Co4SiGe3 (space group R3), +1% biaxial strain in the (0001) plane
functional: GGA-PBEsol
cell volume per atom: 11.7 A^3/atom